HSE gives the (010) Sr$_2$PbSnO$_6$ surface [P2$_1$/c, no. 14] (thickness t = 11.8 Å) a calculated smallest direct gap of 2.119 eV.

GGA-PBEsol gives neutral antisite aluminum on the titanium sublattice (AlTi) in Ti$_2$NbRu$_6$Al$_3$ [C2/m, no. 12] (24-atom simulation cell, with respect to the elemental phases) a defect formation energy of 0.49 eV.